Computed values

tetragonal SrLu2S2H4 in I4/mmm; DFT-PBEsol; formation energy from the elements: -1.16 eV atom⁻¹
La2SeO5 in Aem2; r2SCAN+D3(BJ) (remark: without LO-TO splitting); maximum zone-center phonon frequency (no LO-TO splitting): 821 cm⁻¹
tetragonal LaCu2SiAs in I4mm; DFT-r2SCAN; cell volume per atom: 17.7 Å³ per atom
tetragonal ZnNi2Ga in P4/mmm; DFT-HSE06 (remark: doubtful: it relaxed to a cell whose proportions differ from the given one's by over 8%; without LO-TO splitting); maximum zone-center phonon frequency (no LO-TO splitting): 236 cm⁻¹